Computed values

Calculations on orthorhombic W3SiGe5(010) (space group Fmm2, No. 42) (thickness t = 7.1 Å) with DFT (PBE) yield a surface formation energy of 1.56 J/m^2.